Computed values

Q: What does DFT (PBEsol) give for high quartz (SiO2) (ε_biax = +1.5% in the (0001) plane) (remark: doubtful)?
A: The harmonic average of the effective mass of holes over crystal directions is 2.446 mₑ.

Q: What does DFT (PBE) give for cubic ZrBaO3 (+2% (111) biaxial strain, out-of-plane dimension fixed)?
A: The theoretical energy band gap is 3.0 eV.
When unstrained ZrBaO3 (cubic perovskite, Pm-3m) is measured, the band gap is 5.3 eV.

Q: What does PET-OMAD-S (machine-learned potential) give for Ga6Al2P7As in P3m1?
A: The formation enthalpy is -0.4 eV atom⁻¹.

Q: What does DFT (LDA) give for GaSb in P4/mmm (on the lattice of AlSb)?
A: The lowest optical-branch frequency at the BZ center (negative for an imaginary mode) is 74.66 cm^-1.

Q: What does DFT (PBE) give for SnP3 in R-3m (at 2 GPa)?
A: The a is 7.407 angstrom, the lattice parameter c is 10.43 angstrom, the ρ is 4.254 g/cc, the mean nearest-neighbour (NN) spacing is 2.345 angstrom, the shortest P nearest-neighbour distance is 2.236 angstrom and the largest P–ligand distance in the first coordination shell is 2.236 angstrom.
Experiment gives SnP3 (R-3m) at ambient pressure a = 7.367 Å (XRD) and a density of 4.1 g/cm³ (273 K).

Task: estimate the Tersoff (force field) result for SiGe7 in Pmm2 (-1% biaxial strain in the (100) plane).
Answer: cell volume per atom 22 Å3/atom

Q: What does rev-vdW-DF2 give for FePb2N2 in #139?
A: The formation enthalpy is 0.6 eV atom⁻¹.

Q: What does PET-OMat-S (machine-learned potential) give for Ru3NbZr2Si3 in #38?
A: The modulus of rigidity (Hill average) is 91.36 GPa and the Young's modulus (Voigt–Reuss–Hill average) is 236.5 GPa.

Q: What does DFT (LDA) give for VBC in #187?
A: The formation enthalpy is -0.2 eV atom⁻¹.

Task: estimate the DFT (PBEsol) result for Cs2AgTaS4 in Fddd (+3% uniaxial strain along [100], other dimensions held).
Answer: theoretical direct band gap 2.702 eV

Q: What does SevenNet-l3i5 (machine-learned potential) give for AgOsS3 in #161 (ε_biax = +2% in the (0001) plane)?
A: The cell volume per atom is 19 Å3/atom.

Q: What does DFT (PBE) give for GaLiS2 in #29 (remark: doubtful: it includes the strain energy of another functional's geometry)?
A: The relative energy E_rel (reference: Pna21 ordering) is 86.52 meV atom⁻¹.